Calculations on ordered HgTe<sub>0.5</sub>S<sub>0.5</sub> (No. 1) with GW (G0W0@r2SCAN) yield a computed energy band gap of 1.3 eV.
Calculations on Sc3As2Te (P-3m1) with r²SCAN yield a compression modulus of 82 GPa.
With r²SCAN, we obtain for Na<sub>3</sub>Ba<sub>2</sub>SrAsSb<sub>2</sub> (No. 38) a cell parameter a of 4.916 angstrom, a b of 14.31 angstrom, a cell parameter along the c axis of 8.391 angstrom, a mass per unit volume of 4.216 g cm⁻³ and a mean nearest-neighbour (NN) spacing of 3.224 angstrom.
With HSE06+D3, we obtain for bcc SF6 (Im-3m) (remark: doubtful: the pseudopotential, basis or grid may have caused an error) a mass per unit volume of 2.528 g cm⁻³. As measured, SF6 (phase not stated) has a density of 2.51 g/cm³ (solid).
With GGA-PBEsol, we obtain for CsGeTaS5 (P-1) (+2.4% biaxial strain in the (001) plane) a strain energy per atom of 2.616 meV per atom and a mean in-plane stress (negative in compression) of 0.773 GPa.
With r²SCAN, we obtain for Y<sub>4</sub>N<sub>3</sub> (No. 166) (under 16 GPa pressure) a cell parameter a of 3.373 angstrom, a cell parameter along the c axis of 33.11 angstrom, a mass per unit volume of 6.073 g cm⁻³, a mean nearest-neighbour (NN) spacing of 2.321 angstrom, a shortest N–neighbor distance in the first coordination shell of 2.291 angstrom and a d<sub>max</sub> from N to its first coordination shell of 2.446 angstrom.
With r2SCAN+D4, we obtain for C<sub>8</sub>H<sub>9</sub>IN<sub>2</sub>O<sub>3</sub> (No. 2) a directionally averaged hole effective mass (harmonic mean) of 4.082 m₀.
With PET-OMat-S (machine-learned potential), we obtain for IrN2 (P21/c) (+1% uniaxial strain along [010]) a strain energy per atom of 2.307 meV per atom and a uniaxial stress (+ tensile, − compressive) of 7.939 GPa.
Calculations on ordered Sn<sub>0.75</sub>Si<sub>0.25</sub>O<sub>2</sub> (No. 121) (fixed Zr<sub>3</sub>SiO<sub>8</sub> cell) with vdW-DF2 (remark: doubtful) yield a directionally averaged hole effective mass (harmonic mean) of 3.124 m₀.
With PBEsol+DMFT, we obtain for HNiS<sub>2</sub> (No. 31) a largest long-lived d-shell local moment in the paramagnetic state of 0.068 Bohr magnetons, a largest instantaneous d-electron local moment of 1.046 Bohr magnetons and a quasiparticle mass renormalization of 1.173.
With r²SCAN, we obtain for CdSnBr<sub>6</sub> (No. 147) (remark: doubtful) a directionally averaged hole effective mass (harmonic mean) of 3.211 m₀.
With GGA-PBEsol, we obtain for Sc2ZrPd (P4/mmm) (+0.5% biaxial strain in the (001) plane) an average Fermi velocity of 3.050 10⁵ m/s, a strain energy per atom of 0.475 meV per atom and a mean in-plane stress (negative in compression) of 0.668 GPa.